First-principles data

1. gaseous MoCp2, name: bis(cyclopentadienyl)molybdenum: binary-encounter-Bethe (BEB) theory on G0W0 levels//ωB97X-D3(BJ) (remark: not checked against measurements) total electron-impact ionization cross section at 50 eV 31.3 Å², total electron-impact ionization cross section at 70 eV 32.4 Å², total electron-impact ionization cross section at 100 eV 31.0 Å², total electron-impact ionization cross section at 200 eV 24.1 Å², total electron-impact ionization cross section at 500 eV 13.9 Å², total electron-impact ionization cross section at 1000 eV 8.41 Å²
2. gaseous BiS, name: bismuth monosulfide: binary-encounter-Bethe (BEB) theory on G0W0 levels//ωB97X-D3(BJ) (remark: not checked against measurements) total electron-impact ionization cross section at 50 eV 9.94 Å², total electron-impact ionization cross section at 70 eV 9.56 Å², total electron-impact ionization cross section at 100 eV 8.57 Å², total electron-impact ionization cross section at 200 eV 6.07 Å², total electron-impact ionization cross section at 500 eV 3.26 Å², total electron-impact ionization cross section at 1000 eV 1.91 Å²